Q: What does r²SCAN give for orthorhombic SmLaCs2S4 [Pmma]?
A: The density is 4.49 g/cm³ and the energy above competing phases is 2 meV/atom.

Task: estimate the r²SCAN result for triclinic Ti7C6 [P-1].
Answer: density 4.74 g/cm³, energy above competing phases 0 meV/atom, cohesive energy 7.03 eV/atom and states at Fermi level 0.24 per eV per atom

Task: estimate the GGA-PBEsol result for Zr2Ge [I4/mcm].
Answer: density 7.27 g/cm³, energy above competing phases -22 meV/atom and states at Fermi level 0.49 per eV per atom

Task: estimate the r²SCAN result for hexagonal RuAc5S4 [P63/mmc].
Answer: density 7.81 g/cm³, energy above competing phases 106 meV/atom, cohesive energy 5.34 eV/atom and states at Fermi level 0.44 per eV per atom